{"formula": "clean Ru(0001) surface", "case": "reaction HfI4 → HfI3* + I* at a full inhibitor layer of pyridine (bound by pyridine → pyridine*; 2.5 per nm²), 1.57 nm² cell", "xc": "r2SCAN+rVV10", "remark": "not checked against measurements; the inhibitors move aside, over an unknown barrier", "reaction energy (from the separated reactants to the adsorbed products) [eV]": -1.76}
{"formula": "the reaction Rh(cyclo[C(CHCH3)CHCHCHCH])* → Rh* + cyclo[C(CHCH3)CHCHCHCH]* on Rh(211)", "xc": "optB88-vdW//rev-vdW-DF2", "remark": "this method puts whole depositions too far uphill", "reaction energy (each species adsorbed separately) [eV]": 0.07}
{"formula": "the reaction Ti(NH3)Br* → TiBr* + NH3* on N/Ti-terminated TiN(100)", "xc": "optB88-vdW//rev-vdW-DF2", "remark": "this method puts whole depositions too far uphill", "reaction energy (each species adsorbed separately) [eV]": 0.35}
{"formula": "loss of one H atom from adsorbed BH₃ to the Mo(110) surface, leaving BH₂* and H*, at a bromine precoverage of 6.2 atoms per nm²", "case": "1.12 nm² cell", "xc": "RPBE//rev-vdW-DF2", "remark": "not checked against measurements", "reaction energy (each species adsorbed separately) [eV]": -0.27}